Calculations on Ta₄Rh₃Au₅ in Cm, no. 8 with r2SCAN meta-GGA yield a density of states within about 0.4 eV of the Fermi level of 0.636 states/eV per atom, a highest zone-centre vibration of the computed cell of 196.1 cm⁻¹ and an energy of mixing from TaRh2 and TaAu2 in the Cmcm structure of 21.73 meV/atom. Calculations on Zr₂TaRh in Cmmm, no. 65 with LDA (VWN) yield a density of states within about 0.4 eV of the Fermi level of 0.913 states/eV per atom. Calculations on ScNiAl2 in P4/mmm with DFT-LDA yield a density of states within about 0.4 eV of the Fermi level of 0.668 states/eV per atom. Calculations on Zr₆C₃N₂ in C2/m, no. 12 with r2SCAN meta-GGA yield a density of states within about 0.4 eV of the Fermi level of 0.295 states/eV per atom. Calculations on MgTiZrPd in Cmm2 with HSE06 hybrid DFT yield a density of states within about 0.4 eV of the Fermi level of 0.451 states/eV per atom. Calculations on Fe₂As (diiron arsenide) in P4/nmm, no. 129 with HSE06 hybrid DFT yield a density of states within about 0.4 eV of the Fermi level of 0.397 states/eV per atom, a spin polarisation near the Fermi level of -37.60 % and a largest spin moment on one atom of 3.203 μB. Experimentally, Fe2As (P4/nmm) has an ordered moment of 1.28 μB (Cu2Sb type, for Fe, site M(I)). With HSEsol, we obtain for Sc₂ZrCo₃ in P4/mmm, no. 123 a density of states within about 0.4 eV of the Fermi level of 0.350 states/eV per atom, a spin polarisation near the Fermi level of 24.20 % and a largest spin moment on one atom of 1.470 μB. Calculations on Ca2Pt5AuAl4 in Cmmm with r2SCAN meta-GGA (remark: doubtful) yield a density of states within about 0.4 eV of the Fermi level of 0.280 states/eV per atom and an energy of mixing from CaPt3Al2 and CaAu3Al2 in the P6/mmm structure of 3.080 meV/atom. With GGA-PBEsol, we obtain for Sc₂LaAl₉ in R-3m, no. 166 a density of states within about 0.4 eV of the Fermi level of 0.527 states/eV per atom, a shear modulus (Hill average) of 47.82 GPa, a Young's modulus (Hill average) of 120.5 GPa, an elastic constant C11 of 147.4 GPa, an elastic constant C12 of 50.60 GPa and an elastic constant C13 of 48.93 GPa. Calculations on Rh₃P₂ in P-4m2, no. 115 with GGA-PBEsol yield a density of states within about 0.4 eV of the Fermi level of 0.554 states/eV per atom. With rev-vdW-DF2, we obtain for Ga3NSb2 in Pmm2 a density of states within about 0.4 eV of the Fermi level of 0.221 states/eV per atom. With HSE06 hybrid DFT, we obtain for Gd₃ZrO in P-4m2, no. 115 (-4.5% [001] uniaxial strain) a density of states within about 0.4 eV of the Fermi level of 0.642 states/eV per atom, a largest spin moment on one atom of 7.164 μB, an energy relative to the unstrained cell of 14.80 meV/atom and a uniaxial stress, positive in tension of -4.555 GPa.